Co at the Σ7 (321)[-111] symmetric tilt grain boundary in bcc W, substitutional at a W site 0.7 Å from the GB plane, one solute per 0.94 nm² by r2SCAN (remark: this method missed its lab check) => segregation energy from a substitutional site in bulk W (negative if bound) -0.33 eV
F segregated to the coincidence interface between W(001) and TiN(001), area per solute 0.80 nm², supercell with 8:9 surface cells, rotation angle 45°, in-plane strains in TiN of -0.2% and -0.2% by r2SCAN (remark: not checked against measurements; an idealized interface, with no sites tried inside the TiN) => segregation energy from a substitutional site in bulk W (negative if bound) (most stable site) -5.17 eV